Calculated properties

Cd₃ZnSe₄ [Cm, #8], (010) facet, 4.2 Å film by PBEsol+D3(BJ) => electron affinity 3.34 eV